DFT results

[DFT-r2SCAN] MgGeSe₂ (R3̄m): V/N = 21.8 Å³ per atom
[HSE06 with independent particles] Nd₂SnS₄ (I4̄2d), wavelength: 193: α_HSE06(193 nm) = 150.84 per μm, electronic dielectric constant ε∞ (HSE06, IPA) = 8.57
[DFT-HSE06] K3Y2ScS6 (C2/m): computed band gap = 3.14 eV
[r2SCAN+rVV10] RuAsSe (P2₁/c), (001) face: E_surf = 1.35 J m-2
[r2SCAN+U] MgThV₂O₈ (P2₁): crystal density = 5.00 g/cm3, energy relative to competing phases = 42 meV/atom
[DFT-r2SCAN] Li₄Lu₂HfPt₉Be₃₈ (P3m1): bulk modulus B = 143 GPa
[DFT-r2SCAN] Zr2O (P-31m): crystal density = 6.91 g/cm3, energy relative to competing phases = -3 meV/atom, atomization energy per atom = 6.71 eV atom⁻¹, DOS(EF) = 0.34 per eV per atom
[r2SCANh] Ge7Si (P63mc): computed direct gap Eg^dir = 0.65 eV, crystal density = 5.01 g/cm3, energy relative to competing phases = 19 meV/atom